Relaxed structures from a DFT study of atomic H adsorbed on Si-terminated C54-TiSi2(111) precovered with 13.9 H per nm²

They can include metastable forms and reference structures, such as a clean host or a free molecule. Learned potentials proposed many of the starting structures, and made any amorphous part.

A slab (H19Si48Ti24), relaxed in rev-vdW-DF2 with the first 30 atoms held:
91
Lattice="11.8869 0 0 -3.2621 11.4608 0 0 0 22.5" pbc="T T F"
Si 0.07 2.651 6
Si 6.014 2.651 6
Si 2.945 6.471 6
Si 8.889 6.471 6
Si -0.123 10.292 6
Si 5.82 10.292 6
Si 3.042 1.896 6.934
Si 8.986 1.896 6.934
Si -0.026 5.716 6.934
Si 5.917 5.716 6.934
Si 2.849 9.536 6.934
Si 8.792 9.536 6.934
Ti 5.072 0.384 7.256
Ti 11.016 0.384 7.256
Ti 2.004 4.204 7.256
Ti 7.947 4.204 7.256
Ti -1.065 8.024 7.256
Ti 4.879 8.024 7.256
Ti -0.968 3.448 8.19
Ti 4.975 3.448 8.19
Ti 1.907 7.269 8.19
Ti 7.85 7.269 8.19
Ti -1.162 11.089 8.19
Ti 4.782 11.089 8.19
Si 1.062 1.936 8.512
Si 7.005 1.936 8.512
Si 3.937 5.757 8.512
Si 9.88 5.757 8.512
Si 0.868 9.577 8.512
Si 6.812 9.577 8.512
Si 4.034 1.192 9.444
Si 9.965 1.2 9.433
Si 0.952 5.024 9.418
Si -2.092 8.824 9.439
Si 3.828 8.826 9.431
Si 6.877 5.013 9.454
Si 2.902 3.447 9.7
Si 8.86 3.451 9.714
Si -0.117 7.249 9.742
Si 5.8 7.264 9.701
Si 2.726 11.068 9.703
Si 8.659 11.059 9.688
Si -0.016 2.687 10.672
Si 5.946 2.718 10.706
Si 2.876 6.514 10.66
Si 8.85 6.529 10.696
Si -0.175 10.326 10.697
Si 5.747 10.334 10.681
Ti 1.951 1.101 10.953
Ti 7.92 1.143 10.986
Ti -1.063 4.976 10.997
Ti 1.793 8.776 10.974
Ti 7.743 8.797 10.958
Ti 4.855 4.994 11.093
Ti 4.975 0.387 11.937
Ti 10.908 0.362 11.915
Ti 1.871 4.136 11.945
Ti 4.795 8.052 11.911
Si 3.784 2.615 12.009
Si 9.814 2.69 12.02
Ti 7.857 4.223 11.952
Si 6.802 6.581 12.006
Ti -1.099 8.006 11.962
Si -2.252 10.297 12.002
Si 3.678 10.324 12.013
Si 0.963 6.487 12.22
H 4.93 4.915 12.946
Si 1.042 1.798 13.219
Si 0.922 9.521 13.246
Si 6.849 9.501 13.225
Si 7.038 1.867 13.254
H 3.059 3.458 13.252
Si 9.932 5.691 13.266
Si 3.556 5.771 13.253
H 0.796 3.367 13.428
H 3.825 7.335 13.427
H 11.385 1.436 13.483
H 5.475 1.528 13.488
H 6.877 3.429 13.508
H 8.362 5.372 13.487
H 9.757 7.262 13.5
H -0.629 9.155 13.502
H 5.283 9.176 13.455
H 0.703 11.089 13.469
H 6.646 11.071 13.456
H 1.634 1.433 14.547
H 7.604 1.436 14.573
H -1.422 5.27 14.602
H 1.511 9.126 14.567
H 7.397 9.099 14.56
H 3.694 5.475 14.726

A slab (H19Si48Ti24), relaxed in rev-vdW-DF2 with the first 30 atoms held:
91
Lattice="11.8869 0 0 -3.2621 11.4608 0 0 0 22.5" pbc="T T F"
Si 0.07 2.651 6
Si 6.014 2.651 6
Si 2.945 6.471 6
Si 8.889 6.471 6
Si -0.123 10.292 6
Si 5.82 10.292 6
Si 3.042 1.896 6.934
Si 8.986 1.896 6.934
Si -0.026 5.716 6.934
Si 5.917 5.716 6.934
Si 2.849 9.536 6.934
Si 8.792 9.536 6.934
Ti 5.072 0.384 7.256
Ti 11.016 0.384 7.256
Ti 2.004 4.204 7.256
Ti 7.947 4.204 7.256
Ti -1.065 8.024 7.256
Ti 4.879 8.024 7.256
Ti -0.968 3.448 8.19
Ti 4.975 3.448 8.19
Ti 1.907 7.269 8.19
Ti 7.85 7.269 8.19
Ti -1.162 11.089 8.19
Ti 4.782 11.089 8.19
Si 1.062 1.936 8.512
Si 7.005 1.936 8.512
Si 3.937 5.757 8.512
Si 9.88 5.757 8.512
Si 0.868 9.577 8.512
Si 6.812 9.577 8.512
Si 4.021 1.183 9.435
Si 9.972 1.204 9.434
Si 0.943 5.031 9.413
Si 6.884 5.009 9.438
Si -2.1 8.82 9.434
Si 3.811 8.837 9.404
Si 2.895 3.435 9.694
Si 8.863 3.446 9.707
Si -0.128 7.261 9.735
Si 5.781 7.268 9.713
Si 2.724 11.088 9.699
Si 8.667 11.054 9.687
Si 2.858 6.535 10.6
Si -0.005 2.697 10.668
Si 5.941 2.695 10.698
Si 8.845 6.512 10.712
Si -0.184 10.317 10.704
Si 5.765 10.355 10.657
Ti 1.953 1.095 10.958
Ti 7.921 1.15 10.99
Ti -1.051 4.982 11.013
Ti 4.826 4.954 10.985
Ti 1.789 8.78 10.968
Ti 7.733 8.77 10.959
Ti 4.979 0.37 11.937
Ti 10.937 0.405 11.894
Ti 7.83 4.209 11.933
Si 3.796 2.6 12.013
Si 9.818 2.701 12.018
Ti 1.924 4.138 11.965
Si 6.696 6.461 12.042
Ti -1.107 7.991 11.966
Ti 4.857 8.054 12.005
Si -2.28 10.274 12.014
Si 3.695 10.324 11.995
Si 0.986 6.489 12.22
Si 3.477 5.945 13.139
Si 1.049 1.816 13.22
Si 7.011 1.903 13.242
Si 0.918 9.513 13.246
Si 6.872 9.614 13.194
H 3.097 3.408 13.28
Si 9.917 5.674 13.278
H 5.888 7.141 13.309
H 0.81 3.383 13.427
H 3.582 7.511 13.377
H 5.245 9.354 13.394
H 6.682 11.167 13.445
H 5.455 1.523 13.48
H 11.382 1.478 13.465
H 6.779 3.473 13.454
H 8.345 5.35 13.482
H 9.744 7.246 13.509
H -0.631 9.144 13.503
H 0.698 11.081 13.469
H 1.635 1.438 14.546
H 4.014 5.505 14.483
H 7.359 9.157 14.537
H 7.573 1.504 14.574
H -1.449 5.251 14.618
H 1.506 9.115 14.566

A slab (H19Si48Ti24), relaxed in rev-vdW-DF2 with the first 30 atoms held:
91
Lattice="11.8869 0 0 -3.2621 11.4608 0 0 0 22.5" pbc="T T F"
Si 0.07 2.651 6
Si 6.014 2.651 6
Si 2.945 6.471 6
Si 8.889 6.471 6
Si -0.123 10.292 6
Si 5.82 10.292 6
Si 3.042 1.896 6.934
Si 8.986 1.896 6.934
Si -0.026 5.716 6.934
Si 5.917 5.716 6.934
Si 2.849 9.536 6.934
Si 8.792 9.536 6.934
Ti 5.072 0.384 7.256
Ti 11.016 0.384 7.256
Ti 2.004 4.204 7.256
Ti 7.947 4.204 7.256
Ti -1.065 8.024 7.256
Ti 4.879 8.024 7.256
Ti -0.968 3.448 8.19
Ti 4.975 3.448 8.19
Ti 1.907 7.269 8.19
Ti 7.85 7.269 8.19
Ti -1.162 11.089 8.19
Ti 4.782 11.089 8.19
Si 1.062 1.936 8.512
Si 7.005 1.936 8.512
Si 3.937 5.757 8.512
Si 9.88 5.757 8.512
Si 0.868 9.577 8.512
Si 6.812 9.577 8.512
Si 4.019 1.166 9.439
Si 9.966 1.21 9.429
Si 0.948 5.021 9.414
Si 6.883 5.017 9.438
Si -2.087 8.815 9.446
Si 3.841 8.833 9.428
Si 2.907 3.441 9.702
Si 8.859 3.449 9.71
Si -0.127 7.249 9.721
Si 5.807 7.268 9.702
Si 2.721 11.072 9.705
Si 8.663 11.051 9.705
Si 2.869 6.535 10.596
Si -0.012 2.705 10.682
Si 5.938 2.705 10.702
Si 8.823 6.512 10.7
Si 5.752 10.335 10.673
Si -0.25 10.29 10.78
Ti 1.946 1.104 10.941
Ti 1.79 8.78 10.933
Ti 7.931 1.157 10.982
Ti -1.054 4.996 11.004
Ti 4.852 4.989 11.027
Ti 7.763 8.802 10.99
Ti 10.87 0.398 11.884
Ti 7.82 4.212 11.936
Ti 4.792 8.059 11.919
Ti 4.957 0.345 11.954
Si 3.797 2.595 12.014
Si 9.821 2.719 12.041
Ti 1.93 4.14 11.969
Si 6.752 6.541 12.025
Ti -1.111 7.938 11.968
Si 3.692 10.342 12.011
Si 1.023 6.5 12.204
Si -2.272 10.282 12.303
Si 1.048 1.782 13.206
Si 7.013 1.866 13.246
Si 3.5 5.973 13.159
Si 0.969 9.394 13.247
Si 6.847 9.535 13.23
H 3.113 3.4 13.282
Si 9.896 5.66 13.276
H 0.831 3.351 13.43
H 3.656 7.528 13.407
H 5.274 9.194 13.447
H 6.599 11.101 13.423
H 11.389 1.433 13.467
H 5.462 1.491 13.496
H 6.805 3.435 13.479
H 8.33 5.341 13.482
H 9.707 7.234 13.494
H 0.727 10.956 13.507
H -0.479 8.858 13.592
H -2.079 10.452 13.798
H 1.638 1.394 14.529
H 3.937 5.527 14.536
H 1.657 8.994 14.517
H 7.588 1.459 14.569
H -1.469 5.238 14.616
H 7.376 9.164 14.583

A slab (H19Si48Ti24), relaxed in rev-vdW-DF2 with the first 30 atoms held:
91
Lattice="11.8869 0 0 -3.2621 11.4608 0 0 0 22.5" pbc="T T F"
Si 0.07 2.651 6
Si 6.014 2.651 6
Si 2.945 6.471 6
Si 8.889 6.471 6
Si -0.123 10.292 6
Si 5.82 10.292 6
Si 3.042 1.896 6.934
Si 8.986 1.896 6.934
Si -0.026 5.716 6.934
Si 5.917 5.716 6.934
Si 2.849 9.536 6.934
Si 8.792 9.536 6.934
Ti 5.072 0.384 7.256
Ti 11.016 0.384 7.256
Ti 2.004 4.204 7.256
Ti 7.947 4.204 7.256
Ti -1.065 8.024 7.256
Ti 4.879 8.024 7.256
Ti -0.968 3.448 8.19
Ti 4.975 3.448 8.19
Ti 1.907 7.269 8.19
Ti 7.85 7.269 8.19
Ti -1.162 11.089 8.19
Ti 4.782 11.089 8.19
Si 1.062 1.936 8.512
Si 7.005 1.936 8.512
Si 3.937 5.757 8.512
Si 9.88 5.757 8.512
Si 0.868 9.577 8.512
Si 6.812 9.577 8.512
Si 4.03 1.195 9.436
Si 9.967 1.194 9.432
Si 0.944 5.024 9.405
Si 6.86 5.026 9.416
Si -2.097 8.822 9.442
Si 3.827 8.828 9.43
Si 2.906 3.448 9.711
Si 8.845 3.461 9.728
Si -0.122 7.254 9.725
Si 5.798 7.277 9.698
Si 2.716 11.065 9.689
Si 8.664 11.055 9.692
Si 2.848 6.526 10.605
Si 0.005 2.697 10.689
Si 5.959 2.726 10.71
Si 8.859 6.534 10.695
Si -0.185 10.327 10.684
Si 5.746 10.322 10.681
Ti 1.96 1.106 10.961
Ti 7.902 1.119 10.952
Ti -1.048 4.982 10.991
Ti 4.841 4.992 11.027
Ti 1.783 8.776 10.956
Ti 7.729 8.774 10.974
Ti 10.902 0.346 11.919
Ti 4.963 0.368 11.924
Ti -1.065 8.03 11.943
Ti 4.787 8.043 11.915
Si 3.812 2.62 12.031
Si 9.777 2.609 12.025
Ti 1.916 4.134 11.979
Ti 7.922 4.202 12.042
Si 6.76 6.501 11.996
Si -2.259 10.285 12.004
Si 3.672 10.323 12.008
Si 0.984 6.485 12.233
Si 1.04 1.779 13.231
Si 7.011 1.79 13.226
Si 9.983 5.777 13.247
Si 3.5 5.955 13.168
Si 0.925 9.532 13.232
Si 6.831 9.508 13.231
H 9.075 3.323 13.313
H 3.09 3.394 13.3
H 0.797 3.35 13.44
H 8.373 5.497 13.449
H 3.62 7.517 13.391
H 0.685 11.095 13.448
H 6.615 11.075 13.448
H 5.469 1.423 13.505
H 11.385 1.402 13.498
H 6.783 3.368 13.457
H -2.065 7.332 13.509
H -0.629 9.173 13.48
H 5.268 9.164 13.464
H 7.61 1.414 14.549
H 1.636 1.407 14.555
H -1.417 5.3 14.585
H 3.928 5.528 14.553
H 1.51 9.139 14.555
H 7.385 9.106 14.565

A slab (H20Si48Ti24), relaxed in rev-vdW-DF2 with the first 30 atoms held:
92
Lattice="11.8869 0 0 -3.2621 11.4608 0 0 0 22.5" pbc="T T F"
Si 0.07 2.651 6
Si 6.014 2.651 6
Si 2.945 6.471 6
Si 8.889 6.471 6
Si -0.123 10.292 6
Si 5.82 10.292 6
Si 3.042 1.896 6.934
Si 8.986 1.896 6.934
Si -0.026 5.716 6.934
Si 5.917 5.716 6.934
Si 2.849 9.536 6.934
Si 8.792 9.536 6.934
Ti 5.072 0.384 7.256
Ti 11.016 0.384 7.256
Ti 2.004 4.204 7.256
Ti 7.947 4.204 7.256
Ti -1.065 8.024 7.256
Ti 4.879 8.024 7.256
Ti -0.968 3.448 8.19
Ti 4.975 3.448 8.19
Ti 1.907 7.269 8.19
Ti 7.85 7.269 8.19
Ti -1.162 11.089 8.19
Ti 4.782 11.089 8.19
Si 1.062 1.936 8.512
Si 7.005 1.936 8.512
Si 3.937 5.757 8.512
Si 9.88 5.757 8.512
Si 0.868 9.577 8.512
Si 6.812 9.577 8.512
Si 4.018 1.196 9.437
Si 9.972 1.202 9.431
Si 0.956 5.022 9.439
Si 6.88 5.016 9.426
Si -2.096 8.845 9.419
Si 3.803 8.841 9.408
Si 2.914 3.437 9.699
Si 8.845 3.446 9.711
Si -0.147 7.265 9.706
Si 5.769 7.284 9.709
Si 2.714 11.088 9.694
Si 8.671 11.077 9.696
Si 5.924 2.644 10.681
Si -0.003 2.701 10.679
Si 2.901 6.514 10.7
Si 8.864 6.548 10.679
Si -0.185 10.334 10.699
Si 5.781 10.351 10.678
Ti 7.754 8.816 10.942
Ti 1.966 1.129 10.979
Ti 7.917 1.128 10.968
Ti 4.868 4.931 11.018
Ti -1.096 4.966 10.997
Ti 1.787 8.771 10.988
Ti 4.993 0.376 11.938
Ti 10.945 0.421 11.915
Ti 1.903 4.2 11.922
Ti -1.155 8.036 11.941
Si 3.834 2.635 12.031
Si 9.797 2.689 12.007
Ti 7.796 4.224 11.956
Si 0.806 6.5 12.009
Si 6.813 6.568 11.975
Ti 4.853 7.996 12.032
Si -2.265 10.327 12.026
Si 3.697 10.291 11.964
H 6.013 4.686 12.471
Si 1.087 1.901 13.234
Si 6.915 9.586 13.202
Si 7.106 1.783 13.258
Si 3.919 5.646 13.253
Si 9.896 5.698 13.252
H 5.984 7.06 13.29
Si 0.908 9.512 13.253
H 5.31 9.285 13.43
H 5.539 1.487 13.51
H 11.401 1.577 13.451
H 0.882 3.467 13.456
H 2.365 5.293 13.488
H 8.324 5.364 13.487
H 3.688 7.224 13.462
H 9.722 7.266 13.492
H -0.66 9.184 13.48
H 0.715 11.08 13.482
H 6.728 11.139 13.48
H 7.025 3.344 13.562
H 7.423 9.123 14.537
H 7.687 1.339 14.566
H 1.628 1.494 14.571
H -1.454 5.277 14.587
H 4.474 5.27 14.596
H 1.456 9.104 14.587

A slab (H20Si48Ti24), relaxed in rev-vdW-DF2 with the first 30 atoms held:
92
Lattice="11.8869 0 0 -3.2621 11.4608 0 0 0 22.5" pbc="T T F"
Si 0.07 2.651 6
Si 6.014 2.651 6
Si 2.945 6.471 6
Si 8.889 6.471 6
Si -0.123 10.292 6
Si 5.82 10.292 6
Si 3.042 1.896 6.934
Si 8.986 1.896 6.934
Si -0.026 5.716 6.934
Si 5.917 5.716 6.934
Si 2.849 9.536 6.934
Si 8.792 9.536 6.934
Ti 5.072 0.384 7.256
Ti 11.016 0.384 7.256
Ti 2.004 4.204 7.256
Ti 7.947 4.204 7.256
Ti -1.065 8.024 7.256
Ti 4.879 8.024 7.256
Ti -0.968 3.448 8.19
Ti 4.975 3.448 8.19
Ti 1.907 7.269 8.19
Ti 7.85 7.269 8.19
Ti -1.162 11.089 8.19
Ti 4.782 11.089 8.19
Si 1.062 1.936 8.512
Si 7.005 1.936 8.512
Si 3.937 5.757 8.512
Si 9.88 5.757 8.512
Si 0.868 9.577 8.512
Si 6.812 9.577 8.512
Si 4.028 1.192 9.437
Si 9.97 1.205 9.432
Si 0.945 5.02 9.42
Si 6.888 5.009 9.439
Si -2.106 8.833 9.432
Si 3.841 8.83 9.437
Si 8.854 3.445 9.709
Si 2.906 3.453 9.721
Si 5.808 7.25 9.702
Si -0.146 7.263 9.706
Si 2.727 11.066 9.701
Si 8.653 11.066 9.684
Si 0.009 2.703 10.695
Si 5.942 2.689 10.694
Si 2.907 6.506 10.691
Si 8.828 6.521 10.691
Si -0.176 10.322 10.693
Si 5.754 10.338 10.678
Ti 1.945 1.1 10.94
Ti 7.925 1.141 10.979
Ti -1.088 4.963 10.986
Ti 4.881 4.972 11.036
Ti 1.797 8.766 10.993
Ti 7.742 8.793 10.969
Ti 4.978 0.384 11.93
Ti 10.916 0.38 11.916
Ti 7.844 4.224 11.949
Ti -1.143 8.025 11.938
Ti 4.819 8.071 11.906
Si 3.783 2.577 12.015
Si 9.813 2.69 12.011
Ti 1.937 4.186 12.003
Si 0.819 6.481 12.012
Si -2.263 10.315 11.993
Si 3.676 10.332 12.012
Si 6.785 6.575 12.055
H 5.043 4.593 12.802
Si 1.077 1.8 13.213
Si 7.045 1.851 13.249
Si 0.902 9.542 13.243
Si 6.852 9.525 13.229
H 3.132 3.348 13.272
Si 9.919 5.697 13.25
Si 4.136 5.924 13.276
H 3.715 7.496 13.348
H 0.85 3.374 13.449
H 2.565 5.469 13.401
H 5.481 1.516 13.482
H 11.414 1.453 13.485
H 6.898 3.411 13.52
H 8.354 5.359 13.491
H 9.732 7.265 13.484
H -0.658 9.183 13.479
H 5.288 9.196 13.457
H 0.69 11.107 13.463
H 6.651 11.092 13.458
H 1.666 1.423 14.54
H 7.614 1.416 14.564
H -1.411 5.284 14.579
H 1.471 9.132 14.568
H 7.406 9.117 14.56
H 4.553 5.694 14.698

A slab (H20Si48Ti24), relaxed in rev-vdW-DF2 with the first 30 atoms held:
92
Lattice="11.8869 0 0 -3.2621 11.4608 0 0 0 22.5" pbc="T T F"
Si 0.07 2.651 6
Si 6.014 2.651 6
Si 2.945 6.471 6
Si 8.889 6.471 6
Si -0.123 10.292 6
Si 5.82 10.292 6
Si 3.042 1.896 6.934
Si 8.986 1.896 6.934
Si -0.026 5.716 6.934
Si 5.917 5.716 6.934
Si 2.849 9.536 6.934
Si 8.792 9.536 6.934
Ti 5.072 0.384 7.256
Ti 11.016 0.384 7.256
Ti 2.004 4.204 7.256
Ti 7.947 4.204 7.256
Ti -1.065 8.024 7.256
Ti 4.879 8.024 7.256
Ti -0.968 3.448 8.19
Ti 4.975 3.448 8.19
Ti 1.907 7.269 8.19
Ti 7.85 7.269 8.19
Ti -1.162 11.089 8.19
Ti 4.782 11.089 8.19
Si 1.062 1.936 8.512
Si 7.005 1.936 8.512
Si 3.937 5.757 8.512
Si 9.88 5.757 8.512
Si 0.868 9.577 8.512
Si 6.812 9.577 8.512
Si 4 1.203 9.413
Si 9.971 1.199 9.422
Si 0.948 5.015 9.438
Si 6.891 5.017 9.425
Si -2.102 8.842 9.428
Si 3.832 8.822 9.436
Si 8.85 3.446 9.705
Si 2.908 3.458 9.693
Si -0.158 7.249 9.697
Si 5.804 7.261 9.715
Si 2.707 11.081 9.72
Si 8.666 11.079 9.704
Si 0.002 2.703 10.696
Si 5.939 2.651 10.65
Si 2.895 6.498 10.706
Si 8.809 6.534 10.684
Si -0.175 10.342 10.698
Si 5.763 10.342 10.701
Ti 1.962 1.129 10.975
Ti 7.929 1.139 10.951
Ti 4.89 4.935 11.028
Ti -1.103 4.966 10.986
Ti 1.767 8.747 10.951
Ti 7.753 8.823 10.96
Ti 10.911 0.386 11.938
Ti 1.929 4.202 11.94
Ti -1.167 8.02 11.927
Ti 4.786 8.011 11.946
Ti 5.052 0.368 12.037
Si 3.847 2.612 11.989
Si 9.794 2.691 12.004
Ti 7.807 4.253 11.95
Si 0.8 6.485 12.011
Si 3.643 10.247 12.02
Si -2.245 10.339 12.024
Si 6.795 6.631 12.059
H 5.979 4.456 12.425
Si 1.094 1.874 13.244
Si 7.171 1.864 13.234
Si 9.897 5.714 13.24
Si 0.888 9.429 13.227
Si 6.858 9.488 13.24
Si 4.002 5.713 13.262
H 2.933 10.941 13.312
H 5.549 1.658 13.447
H 11.413 1.543 13.474
H 0.907 3.443 13.477
H 2.446 5.328 13.492
H 8.312 5.421 13.463
H 3.737 7.276 13.461
H 9.721 7.28 13.478
H -0.659 9.079 13.503
H 5.306 9.132 13.496
H 0.665 11.006 13.462
H 6.672 11.058 13.492
H 7.138 3.408 13.59
H 7.679 1.36 14.552
H 1.643 1.462 14.576
H -1.465 5.289 14.578
H 4.561 5.328 14.599
H 1.483 9.051 14.551
H 7.434 9.07 14.558

A slab (H20Si48Ti24), relaxed in rev-vdW-DF2 with the first 30 atoms held:
92
Lattice="11.8869 0 0 -3.2621 11.4608 0 0 0 22.5" pbc="T T F"
Si 0.07 2.651 6
Si 6.014 2.651 6
Si 2.945 6.471 6
Si 8.889 6.471 6
Si -0.123 10.292 6
Si 5.82 10.292 6
Si 3.042 1.896 6.934
Si 8.986 1.896 6.934
Si -0.026 5.716 6.934
Si 5.917 5.716 6.934
Si 2.849 9.536 6.934
Si 8.792 9.536 6.934
Ti 5.072 0.384 7.256
Ti 11.016 0.384 7.256
Ti 2.004 4.204 7.256
Ti 7.947 4.204 7.256
Ti -1.065 8.024 7.256
Ti 4.879 8.024 7.256
Ti -0.968 3.448 8.19
Ti 4.975 3.448 8.19
Ti 1.907 7.269 8.19
Ti 7.85 7.269 8.19
Ti -1.162 11.089 8.19
Ti 4.782 11.089 8.19
Si 1.062 1.936 8.512
Si 7.005 1.936 8.512
Si 3.937 5.757 8.512
Si 9.88 5.757 8.512
Si 0.868 9.577 8.512
Si 6.812 9.577 8.512
Si 4.037 1.197 9.44
Si 9.957 1.196 9.431
Si 0.947 5.022 9.419
Si -2.12 8.837 9.405
Si 3.831 8.83 9.419
Si 6.876 5.019 9.455
Si 2.903 3.441 9.697
Si 8.852 3.443 9.705
Si 5.8 7.271 9.703
Si 2.733 11.07 9.697
Si 8.655 11.076 9.684
Si -0.141 7.261 9.754
Si 2.899 6.519 10.649
Si -0.019 2.673 10.671
Si 5.941 2.719 10.691
Si 8.857 6.535 10.696
Si -0.156 10.344 10.675
Si 5.745 10.331 10.688
Ti 1.95 1.097 10.953
Ti 7.916 1.137 10.984
Ti -1.077 4.95 10.98
Ti 1.798 8.769 10.961
Ti 7.742 8.797 10.96
Ti 4.855 4.994 11.099
Ti 5.003 0.428 11.914
Ti 10.915 0.353 11.917
Ti 1.863 4.125 11.938
Ti 7.848 4.215 11.94
Ti 4.784 8.051 11.911
Si 3.779 2.614 12.013
Si 9.804 2.677 12.012
Si 6.801 6.584 12.003
Si -2.236 10.278 11.973
Si 3.66 10.314 12.023
Ti -1.031 7.996 12.06
Si 0.915 6.429 12.204
H 4.928 4.914 12.954
Si 1.037 1.816 13.212
Si 7.039 1.884 13.246
Si 9.895 5.633 13.248
Si 6.849 9.493 13.23
Si 0.969 9.624 13.208
H 3.042 3.452 13.252
Si 3.541 5.756 13.253
H 0.772 3.386 13.41
H 0.059 7.156 13.396
H 3.793 7.325 13.418
H -0.641 9.318 13.439
H 11.387 1.432 13.486
H 5.468 1.561 13.465
H 6.864 3.443 13.49
H 8.345 5.29 13.51
H 9.683 7.213 13.469
H 5.281 9.171 13.457
H 6.648 11.063 13.459
H 0.751 11.177 13.459
H 1.64 1.454 14.536
H 1.5 9.172 14.537
H 7.594 1.457 14.571
H -1.416 5.249 14.578
H 7.392 9.089 14.567
H 3.675 5.467 14.728

A slab (H20Si48Ti24), relaxed in rev-vdW-DF2 with the first 30 atoms held:
92
Lattice="11.8869 0 0 -3.2621 11.4608 0 0 0 22.5" pbc="T T F"
Si 0.07 2.651 6
Si 6.014 2.651 6
Si 2.945 6.471 6
Si 8.889 6.471 6
Si -0.123 10.292 6
Si 5.82 10.292 6
Si 3.042 1.896 6.934
Si 8.986 1.896 6.934
Si -0.026 5.716 6.934
Si 5.917 5.716 6.934
Si 2.849 9.536 6.934
Si 8.792 9.536 6.934
Ti 5.072 0.384 7.256
Ti 11.016 0.384 7.256
Ti 2.004 4.204 7.256
Ti 7.947 4.204 7.256
Ti -1.065 8.024 7.256
Ti 4.879 8.024 7.256
Ti -0.968 3.448 8.19
Ti 4.975 3.448 8.19
Ti 1.907 7.269 8.19
Ti 7.85 7.269 8.19
Ti -1.162 11.089 8.19
Ti 4.782 11.089 8.19
Si 1.062 1.936 8.512
Si 7.005 1.936 8.512
Si 3.937 5.757 8.512
Si 9.88 5.757 8.512
Si 0.868 9.577 8.512
Si 6.812 9.577 8.512
Si 4.037 1.194 9.439
Si 9.958 1.197 9.435
Si 0.945 5.024 9.422
Si -2.092 8.819 9.442
Si 3.833 8.822 9.425
Si 6.875 5.016 9.455
Si 2.899 3.453 9.718
Si 8.854 3.458 9.708
Si 5.803 7.265 9.707
Si 2.723 11.063 9.699
Si 8.659 11.056 9.684
Si -0.109 7.259 9.752
Si -0.042 2.63 10.652
Si 5.938 2.726 10.703
Si 2.852 6.518 10.661
Si 8.864 6.528 10.71
Si -0.162 10.33 10.701
Si 5.747 10.333 10.68
Ti 1.954 1.095 10.941
Ti 7.894 1.128 10.97
Ti -1.041 4.954 11.04
Ti 1.811 8.803 10.954
Ti 7.741 8.795 10.959
Ti 4.845 5.001 11.087
Ti 4.98 0.387 11.937
Ti 10.909 0.356 11.916
Ti 4.794 8.05 11.917
Si 3.776 2.614 11.997
Si 9.762 2.629 12.025
Ti 1.799 4.143 11.976
Ti 7.865 4.226 11.954
Si 6.802 6.572 12.012
Ti -1.081 8.004 11.975
Si -2.242 10.286 11.983
Si 3.686 10.327 12.017
Si 1.017 6.6 12.291
H 0 4.469 12.459
H 4.911 4.903 12.936
Si 1.103 1.671 13.238
Si 7.044 1.87 13.244
H 3.082 3.474 13.218
Si 3.558 5.802 13.229
Si 0.953 9.502 13.242
Si 6.848 9.498 13.226
Si 9.966 5.698 13.282
H 11.439 1.369 13.517
H 5.481 1.529 13.485
H 0.972 3.24 13.528
H 6.878 3.431 13.5
H 8.396 5.355 13.497
H 3.89 7.345 13.466
H 9.743 7.268 13.492
H -0.593 9.14 13.515
H 5.278 9.182 13.451
H 0.737 11.073 13.473
H 6.641 11.068 13.454
H 1.711 1.272 14.548
H 7.613 1.441 14.562
H -1.392 5.295 14.626
H 1.55 9.112 14.56
H 7.393 9.098 14.562
H 3.636 5.458 14.694

A slab (H19Si48Ti24), relaxed in rev-vdW-DF2 with the first 30 atoms held:
91
Lattice="11.8869 0 0 -3.2621 11.4608 0 0 0 22.5" pbc="T T F"
Si 0.07 2.651 6
Si 6.014 2.651 6
Si 2.945 6.471 6
Si 8.889 6.471 6
Si -0.123 10.292 6
Si 5.82 10.292 6
Si 3.042 1.896 6.934
Si 8.986 1.896 6.934
Si -0.026 5.716 6.934
Si 5.917 5.716 6.934
Si 2.849 9.536 6.934
Si 8.792 9.536 6.934
Ti 5.072 0.384 7.256
Ti 11.016 0.384 7.256
Ti 2.004 4.204 7.256
Ti 7.947 4.204 7.256
Ti -1.065 8.024 7.256
Ti 4.879 8.024 7.256
Ti -0.968 3.448 8.19
Ti 4.975 3.448 8.19
Ti 1.907 7.269 8.19
Ti 7.85 7.269 8.19
Ti -1.162 11.089 8.19
Ti 4.782 11.089 8.19
Si 1.062 1.936 8.512
Si 7.005 1.936 8.512
Si 3.937 5.757 8.512
Si 9.88 5.757 8.512
Si 0.868 9.577 8.512
Si 6.812 9.577 8.512
Si 4.022 1.194 9.437
Si 9.974 1.205 9.434
Si 0.954 5.022 9.427
Si 6.856 5.013 9.439
Si -2.087 8.833 9.431
Si 3.809 8.837 9.408
Si 2.914 3.431 9.683
Si 8.848 3.458 9.723
Si -0.127 7.256 9.735
Si 5.772 7.281 9.71
Si 2.716 11.086 9.693
Si 8.673 11.068 9.699
Si 2.855 6.518 10.621
Si -0.016 2.692 10.674
Si 5.915 2.656 10.688
Si 8.87 6.542 10.699
Si -0.182 10.331 10.701
Si 5.776 10.356 10.672
Ti 7.753 8.812 10.941
Ti 1.964 1.12 10.977
Ti 7.918 1.141 10.967
Ti -1.054 4.988 11.021
Ti 1.79 8.777 10.969
Ti 4.83 4.945 11.064
Ti 4.982 0.378 11.938
Ti 10.948 0.418 11.916
Ti 1.875 4.17 11.874
Si 3.823 2.641 12.021
Si 9.802 2.704 12.021
Ti 7.776 4.232 11.969
Si 6.79 6.583 11.997
Ti -1.105 8.009 11.969
Ti 4.832 8.019 12.007
Si -2.256 10.297 12.03
Si 3.694 10.315 11.971
Si 0.977 6.5 12.233
H 6.043 4.744 12.506
Si 1.094 1.887 13.24
Si 3.445 5.895 13.194
Si 6.9 9.581 13.196
Si 7.096 1.782 13.258
Si 9.91 5.685 13.278
H 5.905 7.061 13.282
Si 0.929 9.507 13.252
H 3.557 7.478 13.371
H 5.292 9.292 13.415
H 5.533 1.485 13.512
H 11.41 1.565 13.457
H 0.926 3.453 13.475
H 8.33 5.376 13.492
H 9.756 7.256 13.52
H -0.623 9.15 13.506
H 0.716 11.071 13.48
H 6.724 11.135 13.478
H 7.023 3.343 13.57
H 7.401 9.111 14.53
H 7.682 1.33 14.56
H 1.644 1.468 14.569
H -1.468 5.248 14.619
H 3.85 5.545 14.609
H 1.518 9.109 14.571
